Simulation summary

## pristine Pt(111), C atom (bonded to H and 2 C, and to Pt of the surface) of intact adsorbed acetylacetone (enol), adsorption density 0.94 nm⁻²
r2SCAN ΔSCF on r2SCAN+rVV10 geometries results
remark: its lab check passed, but had no case like this
C 1s core-level binding energy (CLBE, Fermi-level reference, aligned to one measured peak): 284.07 eV

## α-cristobalite SiO2(101) surface with 4.9 single silanol groups per nm², C atom (in C5HCuF6O2; bonded to H and 2 C) of the adsorbed product of the step O-H* + Cu(hfac)2 → O-Cu(hfac)* + Hhfac, adsorption density 0.61 nm⁻²
r2SCAN ΔSCF on r2SCAN+rVV10 geometries results
remark: its lab check passed, but had no case like this; the product may have lower forms
E_B(C 1s) (adsorbate-free surface E_vac = 0, calibrated to one experimental line): 291.14 eV

## hydroxylated monoclinic ZrO2(-111) surface (4.5 bridging OH/nm²), C atom (bonded to 3 H and In, and to Zr of the surface) of intact adsorbed InMe3, adsorption density 0.75 nm⁻²
HSE06 ΔSCF on r2SCAN+rVV10 geometries results
remark: its lab check passed, but had no case like this; a bond of the surface opens
E_B(C 1s) (adsorbate-free surface E_vac = 0, calibrated to one experimental line): 288.15 eV

## amorphous HfO2 with 6.7 F atoms/nm², C atom (bonded to O and Mo; one of 6 alike) of intact adsorbed Mo(CO)6, adsorption density 0.84 nm⁻²
PBEsol ΔSCF on r2SCAN+rVV10 geometries results
remark: its lab check passed, but had no case like this; one small patch, and a learned potential made the glass; the surface is metastable, as it has a lower form
E_B(C 1s) (adsorbate-free surface E_vac = 0, calibrated to one experimental line): 293.32 eV

## hydroxylated wurtzite ZnO(10-10), with 3.0 terminal OH, 3.0 bridging OH and 3.0 H2O per nm², C atom (in C4H10AlO; bonded to H, O and 2 C) of the adsorbed product of the step O-H* + AlMe2(OiPr) → O-AlMe(OiPr)* + CH4, coverage 0.75 per nm²
r2SCAN ΔSCF on r2SCAN+rVV10 geometries results
remark: its lab check passed, but had no case like this; the product may have lower forms
E_B(C 1s) (adsorbate-free surface E_vac = 0, calibrated to one experimental line): 290.94 eV

## bare 4H-SiC(11-20), surface C atom (bonded to 3 Si, and to Si of the adsorbate; 0.1 Å above the adsorbate-free surface's top heavy atom) beside reacted SiMe3(NMe2) (split into C4H12NSi (on C and Si) and CH3 (on Si)), coverage 0.93 per nm²
r2SCAN ΔSCF on r2SCAN+rVV10 geometries results
remark: its lab check passed, but had no case like this; other products may be lower
E_B(C 1s) (adsorbate-free surface E_vac = 0, calibrated to one experimental line): 288.59 eV
C 1s CLS relative to the substrate component: 0.78 eV
initial-state part of BE(C 1s) − BE(substrate C 1s): 0.71 eV
C 1s XPS shift due to final-state effects, measured from the substrate's own peak: 0.07 eV